First-principles data

Formula	Space group	Theory	Remark	Calculated bandgap [eV]
Ca₄PrO₁₀B₃	Cm	r2SCAN+D3	4f levels left out	5.04